First-principles data

Q: What does r2SCAN give for Si substituting for Ga (12-fold site) in ScPt2Ga7 (Fmmm) (1 in 21)?
A: The density of states within about 0.4 eV of the Fermi energy is 0.259 states/eV per atom.

Q: What does HSE06 give for a neutral hafnium-on-gold antisite defect in Hf3IrAu2Al3 (#157) (27-atom simulation cell)?
A: The density of states within about 0.4 eV of the Fermi energy is 0.401 states/eV per atom.

Q: What does PBEsol give for LaIr4Zn8 (#12)?
A: The density of states within about 0.4 eV of the Fermi energy is 0.431 states/eV per atom.

Q: What does LDA give for gold substituting for nickel in NiCuGa4 (#69) (1 out of 4)?
A: The density of states within about 0.4 eV of the Fermi energy is 0.402 states/eV per atom.

Q: What does PBEsol give for a neutral Ru vacancy in MnRu2As (Fm-3m) (32-atom cell)?
A: The density of states within about 0.4 eV of the Fermi energy is 0.568 states/eV per atom, the DOS spin polarization near EF is 75.23 %, the net spin magnetisation per cell is 29.77 μB and the highest spin moment of any atom is 3.438 μB.

Task: estimate the HSE06 result for Ca3Ni6Cu2Al (#12).
Answer: density of states within about 0.4 eV of the Fermi energy 0.348 states/eV per atom

Task: estimate the HSE06 result for tungsten substituting for molybdenum (14-fold site) in Nb4Mo3Rh (#47) (1 out of 12).
Answer: density of states within about 0.4 eV of the Fermi energy 0.476 states/eV per atom

Q: What does PBEsol give for a neutral Cu vacancy in Ti5MoCu2 (I4/mmm) (32-atom cell)?
A: The density of states within about 0.4 eV of the Fermi energy is 1.319 states/eV per atom.

Task: estimate the HSE06 result for aluminum substituting for platinum in damiaoite (PtIn2) (1 out of 8).
Answer: density of states within about 0.4 eV of the Fermi energy 0.329 states/eV per atom

Task: estimate the HSE06 result for Ba6NiCu (#163).
Answer: density of states within about 0.4 eV of the Fermi energy 0.790 states/eV per atom

Task: estimate the rev-vdW-DF2 result for a neutral sulfur vacancy defect (site 3 of 4) in ZrTaMo2S8 (#187) (36-atom simulation cell) (remark: doubtful: the cells may differ in a second way, such as a distortion that only some of them made, so their differences needn't come from the stated change).
Answer: density of states within about 0.4 eV of the Fermi energy 0.378 states/eV per atom

Q: What does WC give for Au2Cu (#62)?
A: The density of states within about 0.4 eV of the Fermi energy is 0.296 states/eV per atom.

Task: estimate the PBEsol result for a neutral silver-on-gold antisite defect (next to 3 Ag, 7 Au and 2 Pt) in PtAu4Ag (#36) (36-atom simulation cell).
Answer: density of states within about 0.4 eV of the Fermi energy 0.358 states/eV per atom

Q: What does PBEsol give for Ca2Ta25C27 (#166) (well-separated dopants)?
A: The density of states within about 0.4 eV of the Fermi energy is 0.293 states/eV per atom.

Task: estimate the OFR2 result for In8SiGe3O4 (C2) (remark: doubtful: the average over energy may be far from the value at the Fermi level itself, and can even change the other way).
Answer: density of states within about 0.4 eV of the Fermi energy 0.141 states/eV per atom

Q: What does HISS give for a neutral nitrogen vacancy defect in Sc4SnN2S (#187) (32-atom simulation cell)?
A: The density of states within about 0.4 eV of the Fermi energy is 0.340 states/eV per atom.